First-principles data

At the HSE06 level, Zr2AgGa [No. 123] shows a min. optical phonon freq. at Γ (imag. as negative) of 102.8 1/cm.

At the HSE06 level, Zn2GaPN4 [I-4] (+3% biaxial strain in the (001) plane, other dimensions held) shows a min. optical phonon freq. at Γ (imag. as negative) of 167.8 1/cm.